WHg2O4 [C2/c] by DFT-HSE06 => theoretical band gap 2.63 eV
MoKO3F [P21/m] by DFT-HSE06 => static permittivity 14.0